First-principles data

* GeTiO₃ (R3̄): DFT (LDA) electron band mass 1.24 mₑ
* HfZrGe2O8 (I-4): DFT (PBEsol) electron band mass 0.84 mₑ